Calculated properties

DFT (PBE) predicts that a neutral Hf vacancy in CrTiHfN3 (Imm2) (30-atom cell) has an average outward displacement of the defect's nearest neighbors of 0.062 Å and a greatest distance moved by any host atom of 0.244 Å.
DFT (PBEsol) predicts that ordered ZnSe0.75S0.25 (P-43m) has a low-frequency dielectric constant of 10.0.
AM05 predicts that a hafnium dopant on a niobium site in NbKO3 (Pm) (+2.25% biaxial strain in the (001) plane, 1/6 doping) (remark: doubtful: the moment doesn't fit the electron count, so bands are partly filled on this k-mesh) has a computed maximum bandgap in the neighbourhood of the Fermi energy of 1.862 eV and a computed HOMO-LUMO energy gap ΔE_HL of 0.000 eV.
PET-OMat-S (machine-learned potential) predicts that Sc2ZrN3 (Immm) has a formation energy of -1.97 eV atom⁻¹.